Relaxed structures from a DFT study of interstitial O at the C core of the 90° Shockley partial in SiC (F-43m)

They can include metastable forms and reference structures, such as a clean host or a free molecule. Learned potentials proposed many of the starting structures, and made any amorphous part.

The defect in the dipole's cell (C288OSi288, charge -2), relaxed in r2SCAN:
577
Lattice="15.0888 -15.1411 0.0158 16.9147 15.1411 -0.0209 0 0 12.3218" pbc="T T T"
C 8.443 -7.883 0.013
Si 15.608 -7.252 0.006
C 15.644 -5.364 0.008
C 20.927 -5.38 0.007
Si 22.701 -4.783 0.017
Si 6.602 -4.697 0.008
Si 17.432 -4.731 0.008
C 22.758 -2.9 0.019
C 6.527 -2.804 0.003
C 12.193 -2.825 0.003
C 17.538 -2.845 0.01
Si 2.878 -2.197 0.006
Si 14.032 -2.198 0.009
Si 19.34 -2.22 0.004
C 2.624 -0.309 0.03
C 14.297 -0.314 0.013
Si 0.819 0.32 0.001
Si 16.101 0.322 0.009
Si 6.055 0.36 0.015
C 16.282 2.212 0.009
C 11.073 2.344 -0.005
Si 23.554 2.745 0.049
Si 18.086 2.839 0.01
Si 12.827 2.899 0.003
C 18.157 4.732 0.007
C 23.555 4.675 0.024
C 12.868 4.766 0.003
Si 19.954 5.35 0.01
Si 25.355 5.329 -0.001
Si 14.631 5.378 0.003
C 9.34 7.242 -0.005
C 14.636 7.256 -0.001
C 19.969 7.251 0.002
Si 11.108 7.845 0
Si 16.401 7.887 -0.005
Si 21.758 7.886 0.005
C 11.09 9.697 0.007
C 16.364 9.774 -0.014
C 21.732 9.789 -0.008
Si 18.128 10.407 -0.014
Si 24.541 -2.342 0.088
Si 10.916 0.497 0.142
C 25.103 -0.522 0.413
Si 8.818 0.503 1.166
C 26.613 -0.501 1.252
C 9.409 -2.735 1.448
C 13.056 -12.936 1.538
Si 14.816 -12.296 1.545
C 14.741 -10.407 1.545
C 20.033 -10.367 1.53
Si 11.133 -9.807 1.546
Si 16.508 -9.77 1.546
C 11.13 -7.889 1.543
C 16.492 -7.884 1.546
C 21.776 -7.88 1.538
Si 12.929 -7.254 1.547
Si 23.545 -7.286 1.55
Si 18.263 -7.246 1.545
C 12.964 -5.354 1.548
C 18.294 -5.367 1.548
C 7.55 -5.3 1.544
Si 9.367 -4.663 1.507
Si 14.77 -4.729 1.548
Si 20.071 -4.745 1.549
C 20.16 -2.863 1.549
Si 26.973 -2.336 1.508
Si 11.338 -2.152 1.528
Si 16.697 -2.204 1.549
C 22.22 -0.369 1.527
C 16.95 -0.319 1.544
Si 18.787 0.305 1.534
Si 30.171 0.309 1.504
C 3.265 2.228 1.53
C 13.65 2.222 1.545
C 18.972 2.196 1.545
C 8.451 2.317 1.466
Si 26.281 2.718 1.536
Si 15.429 2.849 1.547
Si 4.986 2.905 1.515
Si 10.204 2.946 1.526
C 15.498 4.738 1.544
C 20.853 4.703 1.549
C 26.248 4.661 1.53
C 10.221 4.795 1.538
Si 6.699 5.405 1.508
Si 11.991 5.383 1.542
Si 17.278 5.366 1.544
C 11.988 7.245 1.547
C 22.67 7.247 1.545
C 17.292 7.259 1.538
Si 13.747 7.876 1.539
Si 19.073 7.888 1.538
C 13.712 9.753 1.534
C 19.043 9.786 1.53
Si 15.461 10.396 1.525
Si 20.822 10.428 1.53
C 15.372 12.281 1.51
Si 17.11 12.929 1.515
C 16.891 14.821 1.513
Si 7.546 -7.234 1.555
C 23.54 -5.438 1.557
Si 25.303 -4.861 1.579
C 25.289 -3.042 1.613
C 3.828 -2.815 1.55
C 14.877 -2.838 1.552
Si 21.941 -2.258 1.559
Si 5.613 -2.146 1.565
C 5.342 -0.258 1.611
C 11.759 -0.299 1.593
Si 3.488 0.343 1.56
Si 13.504 0.329 1.566
C 24.402 2.067 1.636
Si 20.808 2.793 1.553
Si 22.66 5.319 1.566
Si 24.02 0.184 1.652
C 9.095 -0.279 2.893
Si 8.603 -2.107 3.02
O 24.504 -0.702 2.952
C 29.271 -0.335 3.004
Si 27.368 0.256 2.964
Si 7.582 2.948 3.014
C 7.582 4.801 3.041
Si 14.458 12.919 3.042
C 15.719 -12.927 3.083
Si 17.468 -12.286 3.089
C 12.051 -10.425 3.083
C 17.398 -10.402 3.085
Si 13.833 -9.784 3.084
Si 19.153 -9.756 3.08
C 8.443 -7.887 3.091
C 13.822 -7.89 3.084
C 19.135 -7.884 3.084
Si 15.605 -7.256 3.085
Si 20.901 -7.262 3.082
Si 10.237 -7.232 3.081
C 15.641 -5.368 3.086
C 20.912 -5.4 3.089
C 10.256 -5.305 3.069
Si 22.68 -4.805 3.098
Si 12.079 -4.705 3.086
Si 17.428 -4.735 3.087
Si 6.654 -4.641 3.09
C 22.707 -2.949 3.105
C 27.84 -2.89 3.08
C 12.162 -2.807 3.097
C 17.531 -2.85 3.086
C 6.647 -2.672 3.089
Si 24.44 -2.358 3.128
Si 2.869 -2.2 3.082
Si 14.023 -2.192 3.094
Si 19.329 -2.229 3.093
C 2.63 -0.308 3.081
C 14.298 -0.31 3.116
C 19.59 -0.342 3.095
Si 0.828 0.322 3.063
Si 10.87 0.347 3.093
Si 16.106 0.32 3.095
Si 21.418 0.258 3.107
C 11.018 2.238 3.061
C 16.288 2.21 3.085
C 21.681 2.151 3.122
C 27.244 2.162 3.053
C 5.826 2.351 3.066
Si 18.092 2.836 3.085
Si 29.031 2.813 3.052
Si 12.794 2.855 3.079
C 12.848 4.737 3.083
C 18.163 4.733 3.082
C 23.557 4.665 3.118
Si 25.356 5.323 3.08
Si 9.345 5.403 3.072
Si 14.621 5.364 3.082
Si 19.961 5.352 3.086
C 14.629 7.246 3.079
C 9.338 7.254 3.079
C 19.979 7.261 3.077
Si 11.106 7.856 3.094
Si 16.397 7.882 3.076
Si 21.773 7.899 3.08
C 11.084 9.706 3.109
C 16.361 9.77 3.067
C 21.764 9.826 3.07
Si 12.818 10.369 3.079
Si 18.125 10.404 3.066
C 18.029 12.294 3.055
Si 6.021 0.5 3.213
Si 23.55 2.729 3.179
Si 8.112 0.51 4.25
C 8.441 2.321 4.549
C 13.041 -12.939 4.613
Si 14.809 -12.303 4.622
C 14.735 -10.412 4.625
C 20.032 -10.365 4.629
Si 11.151 -9.779 4.625
Si 16.502 -9.777 4.625
C 11.14 -7.873 4.62
C 16.483 -7.894 4.626
C 21.778 -7.881 4.62
Si 18.252 -7.26 4.625
Si 23.546 -7.274 4.633
Si 7.545 -7.236 4.632
Si 12.933 -7.248 4.623
C 12.968 -5.354 4.622
C 18.271 -5.389 4.628
C 23.538 -5.423 4.642
C 7.55 -5.304 4.629
Si 20.042 -4.782 4.634
Si 9.364 -4.666 4.62
Si 14.77 -4.731 4.626
C 20.095 -2.925 4.635
C 3.811 -2.834 4.617
C 14.879 -2.845 4.628
C 9.402 -2.737 4.618
Si 26.939 -2.251 4.621
Si 16.691 -2.208 4.627
Si 5.579 -2.148 4.624
C 26.714 -0.366 4.573
C 16.933 -0.323 4.629
Si 3.425 0.333 4.64
Si 13.439 0.338 4.65
Si 18.736 0.308 4.627
Si 30.158 0.308 4.557
C 3.258 2.227 4.618
C 13.639 2.221 4.623
C 18.95 2.2 4.629
Si 15.427 2.844 4.622
Si 20.777 2.81 4.639
Si 26.342 2.813 4.626
Si 4.982 2.909 4.617
Si 10.199 2.902 4.599
C 15.496 4.734 4.621
C 20.843 4.715 4.63
C 26.286 4.717 4.616
C 10.218 4.768 4.607
Si 22.651 5.33 4.641
Si 6.701 5.402 4.592
Si 11.986 5.376 4.624
Si 17.278 5.362 4.621
C 11.986 7.242 4.63
C 17.292 7.254 4.615
C 22.667 7.253 4.623
Si 13.746 7.872 4.618
Si 19.072 7.883 4.616
C 13.713 9.747 4.612
C 19.04 9.778 4.606
Si 15.46 10.397 4.603
Si 20.817 10.418 4.607
C 15.37 12.286 4.587
Si 17.11 12.93 4.591
C 16.898 14.823 4.573
Si 25.286 -4.786 4.664
C 25.259 -2.932 4.669
Si 21.861 -2.364 4.667
Si 11.296 -2.155 4.653
C 22.117 -0.526 4.666
C 5.169 -0.284 4.678
C 11.575 -0.27 4.696
C 24.567 2.156 4.727
C 23.502 -0.643 5.125
Si 24.995 0.323 5.179
C 7.829 -0.284 5.959
C 10.269 -5.33 6.149
C 27.84 -2.907 6.145
Si 8.323 -2.139 6.092
C 29.389 -0.338 6.112
Si 27.593 0.265 6.088
C 5.877 2.255 6.142
Si 29.044 2.83 6.148
Si 7.592 2.934 6.101
C 7.581 4.789 6.127
Si 9.347 5.392 6.146
C 16.366 9.773 6.144
Si 12.818 10.369 6.148
Si 18.129 10.407 6.145
C 18.035 12.296 6.135
Si 14.466 12.909 6.127
C 15.713 -12.93 6.163
Si 17.46 -12.288 6.168
C 12.057 -10.413 6.167
C 17.394 -10.403 6.166
Si 13.836 -9.779 6.167
Si 19.146 -9.748 6.162
C 8.442 -7.883 6.174
C 13.82 -7.885 6.166
C 19.128 -7.882 6.165
Si 15.603 -7.256 6.167
Si 20.897 -7.267 6.163
Si 10.239 -7.242 6.161
C 15.634 -5.369 6.169
C 20.904 -5.412 6.171
Si 22.677 -4.811 6.193
Si 6.603 -4.697 6.167
Si 12.088 -4.716 6.163
Si 17.419 -4.739 6.169
C 22.687 -2.988 6.209
C 17.513 -2.854 6.174
C 6.527 -2.805 6.163
C 12.191 -2.826 6.163
Si 2.878 -2.198 6.164
Si 14.029 -2.2 6.167
Si 19.305 -2.232 6.174
Si 24.374 -2.105 6.165
C 2.624 -0.31 6.186
C 14.289 -0.317 6.169
C 19.532 -0.343 6.175
Si 0.819 0.319 6.154
Si 16.088 0.32 6.163
Si 21.351 0.255 6.171
Si 6.056 0.36 6.174
C 16.279 2.209 6.165
C 21.662 2.152 6.169
C 27.272 2.165 6.16
C 11.074 2.344 6.154
Si 23.524 2.75 6.225
Si 18.081 2.838 6.167
Si 12.828 2.898 6.162
C 18.156 4.732 6.164
C 23.545 4.682 6.184
C 12.869 4.765 6.163
Si 25.35 5.328 6.16
Si 14.633 5.377 6.161
Si 19.953 5.351 6.168
C 9.339 7.245 6.153
C 14.638 7.255 6.157
C 19.969 7.252 6.16
Si 11.098 7.871 6.168
Si 16.402 7.886 6.154
Si 21.758 7.884 6.162
C 11.071 9.736 6.183
C 21.733 9.788 6.151
Si 10.918 0.497 6.301
C 25.262 -0.379 6.936
Si 8.819 0.503 7.326
C 26.711 -0.465 7.545
C 9.409 -2.735 7.609
C 8.452 2.317 7.626
C 13.06 -12.935 7.698
Si 14.818 -12.296 7.704
C 14.74 -10.407 7.706
C 20.032 -10.371 7.691
Si 11.13 -9.803 7.708
Si 16.506 -9.772 7.706
C 11.129 -7.886 7.705
C 16.487 -7.888 7.707
C 21.775 -7.888 7.699
Si 12.927 -7.254 7.708
Si 18.257 -7.254 7.705
Si 23.548 -7.292 7.711
Si 7.544 -7.232 7.715
C 23.538 -5.454 7.721
C 12.961 -5.355 7.709
C 18.28 -5.376 7.709
C 7.55 -5.298 7.705
Si 20.056 -4.761 7.708
Si 25.268 -4.778 7.744
Si 9.367 -4.662 7.668
Si 14.765 -4.731 7.71
C 20.123 -2.879 7.716
C 3.829 -2.815 7.71
C 14.866 -2.841 7.716
Si 21.905 -2.303 7.716
Si 26.941 -2.322 7.691
Si 11.337 -2.153 7.689
Si 16.679 -2.207 7.715
Si 5.614 -2.146 7.725
C 22.155 -0.399 7.688
C 16.899 -0.319 7.716
Si 3.487 0.341 7.719
Si 13.503 0.326 7.727
Si 18.706 0.31 7.707
Si 30.197 0.31 7.659
C 3.264 2.226 7.69
C 13.65 2.218 7.705
C 18.948 2.201 7.711
Si 26.266 2.728 7.707
Si 15.429 2.847 7.708
Si 20.785 2.809 7.716
Si 4.986 2.902 7.675
Si 10.204 2.947 7.686
C 15.499 4.736 7.703
C 20.844 4.714 7.712
C 26.244 4.67 7.696
C 10.222 4.796 7.697
Si 22.653 5.329 7.726
Si 6.699 5.401 7.669
Si 11.991 5.385 7.7
Si 17.278 5.366 7.704
C 11.988 7.248 7.702
C 17.294 7.258 7.697
C 22.667 7.254 7.706
Si 13.748 7.876 7.696
Si 19.074 7.889 7.697
C 13.715 9.75 7.688
C 19.044 9.786 7.689
Si 15.462 10.394 7.683
Si 20.823 10.428 7.69
C 15.377 12.279 7.667
Si 17.114 12.928 7.672
C 16.907 14.82 7.669
C 25.21 -2.928 7.779
C 5.342 -0.258 7.771
C 11.758 -0.3 7.753
C 24.363 2.139 7.818
Si 23.928 0.246 8.044
C 9.095 -0.278 9.054
Si 27.488 0.272 9.108
C 15.721 -12.928 9.244
Si 17.469 -12.287 9.249
C 12.056 -10.417 9.244
C 17.398 -10.404 9.246
Si 13.837 -9.78 9.245
Si 19.151 -9.76 9.241
C 13.823 -7.887 9.246
C 19.13 -7.89 9.244
Si 15.605 -7.255 9.246
Si 20.895 -7.274 9.241
Si 10.236 -7.23 9.242
C 15.639 -5.368 9.249
C 20.898 -5.42 9.248
C 10.255 -5.304 9.231
Si 22.666 -4.846 9.249
Si 12.078 -4.705 9.249
Si 17.425 -4.734 9.249
C 27.854 -2.914 9.229
C 6.647 -2.671 9.25
Si 2.872 -2.2 9.243
Si 8.603 -2.107 9.182
C 2.634 -0.309 9.243
C 19.536 -0.336 9.244
C 29.336 -0.335 9.169
Si 0.835 0.321 9.224
Si 21.34 0.258 9.215
C 11.018 2.238 9.222
C 27.261 2.173 9.217
C 5.826 2.349 9.227
Si 29.041 2.825 9.213
Si 7.582 2.946 9.175
Si 12.794 2.854 9.239
C 12.849 4.735 9.239
C 18.16 4.737 9.246
C 7.582 4.799 9.203
Si 25.351 5.33 9.243
Si 9.346 5.399 9.233
Si 14.622 5.362 9.241
Si 19.957 5.359 9.249
C 9.34 7.249 9.241
C 14.632 7.243 9.236
C 19.978 7.266 9.24
Si 11.105 7.859 9.242
Si 16.398 7.88 9.235
Si 21.772 7.903 9.243
C 11.084 9.712 9.248
C 16.363 9.768 9.225
C 21.764 9.828 9.232
Si 12.825 10.358 9.231
Si 18.126 10.404 9.226
C 18.032 12.294 9.215
Si 14.469 12.913 9.197
C 8.442 -7.882 9.254
Si 6.654 -4.639 9.251
C 22.666 -3.024 9.255
C 12.159 -2.807 9.261
C 17.523 -2.85 9.253
Si 14.019 -2.192 9.26
Si 19.313 -2.225 9.251
C 14.287 -0.311 9.286
Si 10.87 0.347 9.255
Si 16.088 0.322 9.269
C 16.282 2.212 9.251
C 21.654 2.157 9.273
Si 18.083 2.842 9.251
Si 23.526 2.771 9.343
C 23.544 4.694 9.29
Si 24.353 -2.343 9.362
Si 6.019 0.499 9.374
C 23.839 -0.513 9.873
Si 8.111 0.509 10.411
C 22.313 -0.5 10.599
Si 26.97 -2.275 10.748
C 26.788 -0.379 10.652
Si 30.183 0.308 10.723
C 8.441 2.319 10.71
C 15.379 12.282 10.745
C 16.912 14.823 10.741
C 13.05 -12.938 10.775
Si 14.815 -12.299 10.783
C 14.739 -10.409 10.786
C 20.032 -10.365 10.791
Si 11.152 -9.779 10.785
Si 16.506 -9.772 10.786
C 11.14 -7.873 10.781
C 16.488 -7.888 10.787
C 21.778 -7.881 10.782
Si 18.258 -7.252 10.784
Si 23.548 -7.282 10.795
Si 7.544 -7.233 10.795
Si 12.934 -7.247 10.784
C 12.969 -5.353 10.784
C 18.284 -5.376 10.788
C 23.545 -5.431 10.8
C 7.549 -5.302 10.791
Si 20.059 -4.764 10.786
Si 25.304 -4.828 10.807
Si 9.364 -4.665 10.782
Si 14.772 -4.729 10.789
C 25.286 -2.982 10.833
C 20.133 -2.891 10.791
C 3.811 -2.833 10.779
C 14.881 -2.843 10.793
C 9.401 -2.737 10.78
Si 21.909 -2.328 10.775
Si 11.294 -2.154 10.816
Si 16.694 -2.204 10.794
Si 5.578 -2.147 10.786
C 5.168 -0.284 10.841
C 16.938 -0.319 10.799
Si 3.424 0.333 10.804
Si 13.436 0.34 10.818
Si 18.743 0.314 10.79
C 3.258 2.228 10.78
C 13.637 2.223 10.787
C 18.949 2.205 10.794
Si 15.425 2.847 10.788
Si 20.775 2.817 10.795
Si 26.35 2.811 10.783
Si 4.982 2.909 10.779
Si 10.198 2.9 10.76
C 15.495 4.736 10.784
C 20.841 4.721 10.794
C 26.284 4.715 10.776
C 10.218 4.766 10.769
Si 22.648 5.341 10.81
Si 6.701 5.401 10.754
Si 11.987 5.37 10.78
Si 17.277 5.364 10.785
C 11.988 7.234 10.78
C 17.291 7.256 10.778
C 22.665 7.26 10.79
Si 13.749 7.865 10.776
Si 19.071 7.884 10.779
C 13.72 9.736 10.767
C 19.039 9.779 10.769
Si 15.464 10.393 10.762
Si 20.817 10.419 10.77
Si 17.117 12.929 10.752
C 11.573 -0.269 10.86
C 24.571 2.144 10.879
Si 25.037 0.253 11.017
C 7.829 -0.284 12.121
Si 21.521 0.26 12.242
Si 27.587 0.259 12.203
C 15.714 -12.927 12.327
Si 17.462 -12.284 12.33
C 12.058 -10.415 12.326
C 17.398 -10.397 12.327
Si 13.839 -9.777 12.328
Si 19.15 -9.741 12.323
C 13.824 -7.883 12.327
C 19.137 -7.869 12.325
Si 20.907 -7.251 12.323
Si 10.24 -7.242 12.322
C 10.27 -5.33 12.311
Si 12.089 -4.715 12.324
C 27.858 -2.922 12.29
Si 8.323 -2.139 12.254
C 19.645 -0.338 12.29
C 29.381 -0.34 12.27
C 21.696 2.158 12.31
C 27.279 2.157 12.309
C 5.877 2.256 12.304
Si 29.05 2.829 12.305
Si 7.592 2.934 12.263
C 7.58 4.789 12.289
Si 9.346 5.388 12.308
Si 12.831 10.351 12.302
C 18.035 12.297 12.299
Si 14.478 12.905 12.282
